{"formula": "hydrogen-passivated germanium (001) surface with 2×1 periodicity", "case": "reaction GeH3SiH3(g) + H* → GeH3* + SiH4(g) (exchange with a surface group; the two bonds swap partners) at a surface Sn atom next to Ge, in-plane supercell area 2.56 nm²", "xc": "r2SCAN+rVV10", "remark": "not checked against measurements", "E_ads before reaction (negative = bound) [eV]": -0.35, "best-site reaction energy including product desorption, from separated reactants to separated products (best of the sites found) [eV]": -0.51}
{"formula": "near-interface Ge vacancy in SiO₂/Ge(001)", "case": "in Ge, 4.9 Å from interface 1, site coordinated by 4 Ge, EF at the Ge VBM, chemical potential referenced to Ge", "xc": "r2SCAN", "remark": "one site in one model; a nearby site is lower; a lower state of another sort isn't counted; not checked against measurements", "ΔHf (q = -4) [eV]": 4.20}
{"formula": "alpha-Al2O3", "sg": "R-3c", "case": "C on O's site next to a vacancy of O, net spin 0 μB at charge 0 and 1 μB at charge -1", "xc": "HISS + one-dimensional multiphonon theory with HSE06 coupling", "remark": "a lower electronic state was found; such values missed their lab check badly, and real capture can be far faster", "electron trapping cross-section at 300 K, direct multiphonon mechanism, trap charge 0 before capture [cm²]": 1.2e-20}
{"formula": "low-cristobalite SiO₂(101) with 4.9 single silanol groups per square nanometre", "case": "reaction Fe(CO)5 → Fe(CO)4* + CO (neutral ligand's displacement), in-plane supercell area 1.63 nm²", "xc": "transition-state theory on ωB97M-V//r2SCAN+rVV10", "remark": "not checked against measurements", "log10 of the number of barrier crossings per second per free site from the gas at 1 Torr, 100 °C": -13.6, "log10 of the number of barrier crossings per second per free site from the gas at 1 Torr, 200 °C": -10.4, "log10 of the number of barrier crossings per second per free site from the gas at 1 Torr, 300 °C": -8.3, "log10 of the number of barrier crossings per second per free site from the gas at 1 Torr, 400 °C": -6.8, "log10 of the rate coefficient in s⁻¹ for crossing the barrier out of the adsorbed state at 100 °C": -8.2, "log10 of the rate coefficient in s⁻¹ for crossing the barrier out of the adsorbed state at 200 °C": -3.7}
{"formula": "ferroelectric orthorhombic HfO₂", "case": "In dopant on a Hf site, charge 0, spin 1/2, about C1 symmetry, nucleus: Hf with 7 O at 2.09 to 2.24 Å, 3.54 Å from the atom with the most spin", "xc": "PBEsol on HSE06 geometries", "remark": "a lower, rearranged state exists; the electron may be partly the host's own", "Voronoi spin population of the atom [electrons]": -0.004}
{"formula": "monoclinic ZrO2", "sg": "P21/c", "case": "Ga on Zr's site next to Ga on Zr's site, charge 0", "xc": "r2SCAN", "remark": "such values missed their lab check", "O 1s EB(defective) − EB(pristine) in the initial-state picture for an atom 0.7 Å from the defect centre [eV]": 2.21, "O 1s EB(defective) − EB(pristine) in the initial-state picture for an atom 1.2 Å from the defect centre [eV]": 2.29, "O 1s EB(defective) − EB(pristine) in the initial-state picture for an atom 2.4 Å from the defect centre [eV]": 0.06, "O 1s EB(defective) − EB(pristine) in the initial-state picture for an atom 2.5 Å from the defect centre [eV]": 0.04, "O 1s binding energy shift from the defect-free crystal in the initial-state approximation, for one atom 3.0 Å from the defect centre (lower value of 2 site types at this distance) [eV]": 0.00, "initial-state O 1s core-level binding energy shift relative to the pristine crystal for an atom 3.0 Å from the defect center (higher value of 2 inequivalent site types at that distance) [eV]": 0.34}
{"formula": "the reaction Ru(Me-amd)2(CO)2* + O* → Ru(CH3NC(CH3)NCH2)(Me-amd)(CO)2* + OH* on Ru(10-15) precovered with 5.9 O per nm²", "case": "1.69 nm² cell, Me-amd: N,N'-dimethylacetamidinate", "xc": "rev-vdW-DF2", "remark": "this method missed its lab check on clean surfaces' barriers; the layer rearranges into a higher form than its reference, and a lower one may exist; the search may have missed a lower arrangement of the layer", "transition-state energy relative to the separately adsorbed reactants [eV]": 1.78}
{"formula": "reaction Rh(hfac)(CO)2* → Rh(CO)2* + hfac* on Rh(211) precovered with 5.6 Al per nm²", "case": "1.78 nm² cell, hfac: hexafluoroacetylacetonate", "xc": "harmonic transition-state theory on RPBE//rev-vdW-DF2", "remark": "it may split as it lands; may be too fast, as any rise to the separated fragments isn't counted; DFT didn't follow the whole path", "log10 of the forward rate constant in s⁻¹ at 200 °C": -8.9, "log10 of the forward rate constant in s⁻¹ at 300 °C": -5.0, "log10 of the forward rate constant in s⁻¹ at 400 °C": -2.2}
{"formula": "5-atom Mn cluster on TiN(111) terminated by a complete O layer at the positions of the next N layer", "case": "adsorbed without reacting with the surface", "xc": "PBEsol", "remark": "the same calculation in r2SCAN+rVV10 missed its lab check; an idealized termination", "relative energy of the upright or heaped isomer with respect to the flat-lying isomer [eV]": -0.27}
{"formula": "(110)-oriented silicon with hydrogen surface termination outside the reaction site", "case": "band of the umbrella of CH3 bonded to Si (one mode per cell) at the reacting site after the step Ga(CH3)3(g) → Ga(CH3)2* + CH3* (at two bonded surface atoms (bare Si and bare Si)), 1.3 nm² per periodic cell", "xc": "rev-vdW-DF2", "remark": "the product may have lower forms", "harmonic normal-mode frequency [cm-1]": 1216}
{"formula": "wurtzite ZnO with Zr on 2.08% of the cation sites and compensating vacancies on 2.08% of the cation sites", "case": "stress-free, one quasi-random Zn46ZrO48 cell, single domain", "xc": "r2SCAN+rVV10", "remark": "not checked against measurements", "piezoelectric coefficient e33 [C m⁻²]": 1.45, "piezoelectric coefficient e31 [C m⁻²]": -0.62, "piezoelectric coefficient e15 [C m⁻²]": -0.49, "e31,f [C m⁻²]": -1.42}
{"formula": "O vacancy decorated with 2 H atoms in the interfacial region of orthorhombic HfO₂(100) on amorphous SiO₂", "case": "within orthorhombic-phase HfO₂ at a distance of 0.3 Å from interface 1", "xc": "HSE06", "remark": "one site in one model", "integrated spin density in charge state 0 [μ_B]": 0.00}
{"formula": "single Mo adatom on Ti(0001) with both in-plane lattice constants reduced by 3%", "xc": "PBEsol", "remark": "the program warned about an electronic state; functionals disagree on its spin; the clean slab's structure differs between functionals", "distance to the closest Ti atom at the transition state for the easiest surface hop [angstrom]": 2.22, "transition-state height above the clean surface's topmost atom, for the lowest-barrier hop [angstrom]": 1.24, "adatom spin moment magnitude (Hirshfeld) at the lowest-barrier hopping saddle point [μ_B]": 0.00}
{"formula": "Ni", "sg": "Fm-3m", "case": "in tension along [100], other stresses relaxed", "xc": "PBEsol", "minimum phonon frequency over q-points commensurate with a small supercell at a tensile strain of 12.5% (excluding acoustic modes at Γ, imaginary given as negative) [THz]": 2.29}
{"formula": "HfZrO4", "sg": "Pc", "case": "Al on Zr's site next to Ga on Hf's site, polar orthorhombic phase, Hf and Zr in alternate (001) planes, charge -1, spin 1/2, about C1 symmetry, nucleus: Ga with 5 O at 1.92 to 2.12 Å, part of the defect, 2.31 Å from the atom with the most spin", "xc": "HSE06", "remark": "this charge is never the stable one", "CQ(⁶⁹Ga) [MHz]": 35.0, "electric field gradient asymmetry parameter": 0.30, "Voronoi spin population of the atom [electrons]": -0.004, "PAW-sphere s spin population of the atom [electrons]": -0.001, "site-projected net spin of p character (PAW sphere) [electrons]": -0.002}
{"formula": "short-circuited metal-insulator-metal stack (metal: W(110), insulator: wurtzite Al₀.₆₇Sc₀.₃₃N(0001))", "case": "8 cation planes thick, ordered alloy with zigzag chains of the rarer cation, bcc W strained to fit the film, abrupt single-domain model, with 1 N added for each outermost cation at its top interface, polarized away from the top interface", "xc": "PBEsol with a finer k-mesh on r2SCAN+rVV10 geometries", "remark": "the same calculation in HSE06 missed its lab check; an electrode reconstructed", "conduction-band offset from the electrode Fermi level (P away from the interface) [eV]": 2.00, "conduction-band offset from the electrode Fermi level (P toward the interface) [eV]": 1.04, "depth of the valence-band maximum below the electrode Fermi level (P away from the interface) [eV]": 0.52, "hole injection barrier at the electrode to which the polarization points [eV]": 1.48}